When a C atom (bonded to 3 H and Si; one of 3 alike) of intact adsorbed SiMe3Cl on bare Mo(110) surface (coverage 0.89 per nm²) is calculated with r2SCAN ΔSCF on r2SCAN+rVV10 geometries (remark: its lab check passed, but had no case like this; at best metastable, as a reacted form is lower), the BE(C 1s) relative to the Fermi edge with single-line experimental calibration is 284.46 eV.
We ran PBEsol ΔSCF on r2SCAN+rVV10 geometries on a C atom (in CH3Zn; bonded to 3 H and Zn) of reacted ZnMe2 (split into CH3Zn (on Ir) and CH3 (on Ir)) on bare Ir(111) surface (coverage 0.98 per nm²) (remark: its lab check passed, but had no case like this; other products may be lower; a charge-transfer final state, so the main line may lie higher) and found that its BE(C 1s) relative to the Fermi edge with single-line experimental calibration is 282.74 eV.
When a C atom (in a molecule with no bond to the surface; bonded to H, N and 2 C; one of 2 alike) of intact adsorbed SiH3(NiPr2) on hydroxylated α-cristobalite SiO2(101) (single silanols, 4.9 OH/nm²) (coverage 0.61 per nm²) is calculated with PBEsol ΔSCF on r2SCAN+rVV10 geometries (remark: its lab check passed, but had no case like this), the binding energy E_b of the carbon 1s level with respect to the vacuum level of the surface without adsorbates (calibrated to one measured line) is 291.47 eV.
We ran PBEsol ΔSCF on r2SCAN+rVV10 geometries on a C atom (in C8H10ORu; bonded to O and Ru, and to 2 Ru of the surface) of reacted RuCpEt(CO)2 (split into C8H10ORu (on Ru) and CO (on Ru)) on bare Ru(0001) surface (coverage 0.99 per nm²) (remark: its lab check passed, but had no case like this; other products may be lower) and found that its BE(C 1s) relative to the Fermi edge with single-line experimental calibration is 285.72 eV.